First-principles data

Formula	Space group	Case	Theory	Remark	Result
Cu	Fm-3m	self-supporting film (orientation (110), thickness 1.39 nm), 11 atomic layers, 300 K, current along [1-10]	RPBE on rescaled r²SCAN geometries	not checked against measurements	ballistic conductance divided by width (Gb/W) 20.8 G₀/nm; ballistic Landauer conductance per cross-sectional area G/A 1.13 ×10¹⁵ S/m²; (G_bal/A)/(G_bal/A)_bulk 1.01; σ/σ_bulk in the constant relaxation time approximation with τ = τ_bulk 1.01
gas-phase reaction [Mg(NiPr2)2]2 → 2 Mg(NiPr2)2	-	-	a collision-limit estimate on PBE0-D3(BJ)	not checked against measurements	log10 k∞ (s⁻¹), upper bound, 200 °C 1.9; log10 k∞ (s⁻¹), upper bound, 300 °C 5.3; log10 k∞ (s⁻¹), upper bound, 400 °C 7.7
SiClF3* ⟶ SiClF2* + F* dissociation on the mixed Ru/Si-terminated (110) facet of RuSi (CsCl type)	-	-	rev-vdW-DF2	not checked against measurements	ΔE_rxn (species adsorbed separately) -0.58 eV
TiN	Fm-3m	interstitial S (S_i), most stable site, S takes a site of N and pushes that atom out, S next to 6 Ti and 6 N, host N displaced off the lattice sites, S taken from S2 gas	r²SCAN+rVV10 on rescaled r²SCAN geometries	not checked against measurements; the small cell strains the interstitial, raising its energy	heat of solution without zero-point correction 6.67 eV; ΔE_sol (with r2SCAN ZPE correction) 6.72 eV
tetragonal (P42/nmc) Hf0.5Zr0.5O2 with Ti on 12.5% of the cation sites	-	stress-free, one quasi-random Hf14Zr14Ti4O64 cell	HSE06 hybrid DFT	not checked against measurements; the tetragonal cell is distorted, and is tetragonal only on average	theoretical band gap Eg (counting any defect levels) 4.94 eV
CsCl-type LuMg	-	r2SCAN structure	LAK	-	vF (Fermi-surface average) 6.09 ×10⁵ m/s
monoclinic HfO2	-	complex formed by substitutional N on the O site and interstitial H (N_O–H_i), on the O site with 3 Hf neighbours at a mean 2.08 Å, net spin 1 μB at charge +3 and 0 μB at charge +2, in a metastable form at charge +3	DD-r²SCAN	it has rearranged away from the named sites; one charge is never the lowest (negative U); the pair isn't bound at some charges; the carrier changes its orbital on the way; the host also self-traps holes; such barriers missed their lab check, and real ones can be far lower	nonradiative hole capture barrier in the Marcus approximation, charge state +2 before capture 0.04 eV
Al(CH3)2Cl* + TaCl5* -> Al(CH3)2Cl2* + TaCl4* on Al-terminated Al3Ta (110)	-	-	harmonic transition-state theory on RPBE//rev-vdW-DF2	the program warned about an electronic state; further bonds break past the saddle	log10 of the reverse rate coefficient in s⁻¹ per surface site at 300 °C, for unit coverages of the reacting species -3.6
amorphous In-Zn oxide (In:Zn = 1:3)	-	Zn atom (bonded to 4 O; 2.30 Å from the defect) at an O vacancy (charge 0; the missing O was bonded to 1 In and 3 Zn; nearest metals In at 1.7 Å, Zn at 1.8 Å, Zn at 1.9 Å, Zn at 2.3 Å and Zn at 3.4 Å)	LAK on r²SCAN geometries	such values missed their lab check; a learned potential made the glass	⁶⁷Zn quadrupolar coupling constant C_Q 26.3 MHz
vacancy-compensated Sr-doped Pca2₁ ZrO2, Sr on 3.12% of cation sites and vacancies on 1.56% of O sites	-	(111) film at -2% biaxial strain, one quasi-random Zr31SrO63 cell, uniform polarization reversal with the polar and spacer layers swapping roles	r²SCAN+rVV10	-	mean distance moved by the anions relative to the cations 0.547 angstrom; effective charge of an anion over its travel -1.98 e
gaseous AgCl(NH3)	-	name: amminechlorosilver	binary-encounter-Bethe (BEB) theory on Hartree-Fock orbitals with an ωB97M-V threshold	not checked against measurements; Hartree-Fock's electronic state may differ from DFT's	electron-impact TICS at 70 eV 12.1 Å²; electron-impact TICS at 100 eV 11.8 Å²; electron-impact TICS at 200 eV 9.56 Å²; electron-impact TICS at 500 eV 5.76 Å²; electron-impact TICS at 1000 eV 3.54 Å²
(32-51) twin boundary in WC-type WC	-	-	r²SCAN + Landauer transport	this method missed its lab check on pure metals' clean boundaries; a lower structure may exist	RA 11.3 fΩ m²; average probability of electron reflection 75.3 %; specific Landauer conductance (per unit area) 0.06691 ×10¹⁵ S/m²
bixbyite In2O3	-	substitutional Mn on the In site (Mn_In), charge +1, spin 3/2, on the In site with 6 O at a mean 2.18 Å, about S6 symmetry, nucleus: O with 1 Mn at 1.96 Å and 3 In at 2.21 to 2.28 Å, 1.96 Å from the atom with the most spin, mean of 6 alike	r²SCAN on HSE06 geometries	in a test radical the isotropic part was over 25% off the all-electron value	¹⁷O hyperfine coupling (Axx + Ayy + Azz)/3 -1.21 MHz; oxygen-17 anisotropic hyperfine constant b, defined by A∥ = a + 2b 2.79 MHz
W(110), with half a layer of O in threefold hollows (2×1)	-	band of the antisymmetric W-O stretch of O bonded to three W (the higher in wavenumber of 2 such; 8 modes per cell), 1.1 nm² cell	r²SCAN+rVV10	such values missed their lab check in r2SCAN+rVV10	intensity-weighted band centre (harmonic) 439 cm⁻¹
gas-phase reaction CH3C(CH2)NC(CH3)NC(CH3)CH3 → CH3C(CH2)NCNC(CH3)CH3 + CH3	-	-	r²SCAN+rVV10//PBE0-D3(BJ)	not checked against measurements	ΔH_298K of reaction 295.9 kJ mol⁻¹
OH-on-Se defect in unsupported monolayer InSe	-	-	r²SCAN+rVV10+SOC	such values missed their lab check	charge-state transition level (+/0) referenced to the VBM 1.43 eV; charge-state transition level (+/0) under the CBM 0.62 eV; (+1/0) charge transition level relative to the vacuum level -4.81 eV; charge-state transition level (0/-) referenced to the VBM 1.71 eV; charge-state transition level (0/-) under the CBM 0.34 eV; (0/-1) charge transition level relative to the vacuum level -4.53 eV